Simulation summary

ordered In0.75Ga0.25Se in P3m1; PBE+D3(BJ); atomic volume: 28.2 A^3/atom